DFT results

formula; space group; functional; long-wavelength refractive index; optical permittivity ε_opt; refractive index at 589 nm; Vd; energy at which direct absorption first reaches 1 per micrometre [eV]; calculated absorption threshold measured from the band-gap energy [eV]
ordered RbBr₀.₇₅Cl₀.₂₅; #221; r²SCAN+rVV10 shifted to the HSE06 gap; 1.59; 2.51; 1.61; 41; 5.68; 0.01